We ran PET-OMAD-S (machine-learned potential) on Sc2YN3 (I4/mmm, #139) and found that its energy of formation is -2.0 eV/atom.